Simulation summary

Compound & Symmetry & System & Theory & Remark & Surface energy σ [J/m²] \\
\hline
Mg₄N₄Zr & #2 & (110) surface plane & r²SCAN & may be polar & 1.50 \\
RbTlTi2O5 & Cm & (001) surface & r²SCAN & - & 0.25 \\
PdPt₅ & #65 & (130) surface plane & r²SCAN & - & 1.92 \\
Bi₂OY₃ & #129 & (110) surface plane & r²SCAN & - & 0.72 \\
RbAgMgSnO4 & P21/c & (22-1) surface & r²SCAN & - & 0.67 \\
BCd₂O₅Tl & #55 & (111) surface plane & r²SCAN & - & 0.81 \\
Co3NiPt5 & I4mm & (105) surface & r²SCAN & - & 1.99 \\
Zn3Ge2Se4S3 & C2221 & (111) surface & r²SCAN & may be polar & 0.51 \\
MgSnP2 & I-42d & (110) surface & r²SCAN+rVV10 & - & 0.91 \\
Bi₂MgTe₄ & #227 & (100) surface plane & r²SCAN+rVV10 & - & 0.36 \\
AlBa₂NbO₆ & #225 & (100) surface plane & r²SCAN & - & 1.27 \\
BaCaPd₄Si₄ & #51 & (103) surface plane & r²SCAN & - & 1.04 \\
Cr₂MnO₅ & #63 & (131) surface plane & r²SCAN+rVV10 & - & 1.53 \\
SiTcV₂ & #216 & (111) surface plane & GGA-PBEsol & - & 2.74 \\
Mn2Cr5SbO12 & P-3m1 & (0001) surface & r²SCAN & may be polar & 0.68 \\
ClHoO₄W & #12 & (201̄) surface plane & r²SCAN & - & 0.48 \\